DFT results

Task: estimate the rev-vdW-DF2 result for Pd(acac)2 in the solid state (crystalline molecular solid, P21/c symmetry, primitive-cell Z = 2).
Answer: average length of the Pd–O bonds 1.999 Å, shortest intermolecular d(C···C) 3.28 Å, shortest intermolecular C···H distance 2.75 Å, shortest intermolecular O···H distance 2.59 Å and shortest intermolecular Pd···C distance 3.38 Å